DFT results

InSb2Te4 (space group R-3m) / rev-vdW-DF2 / formation energy per atom -0.2 eV atom⁻¹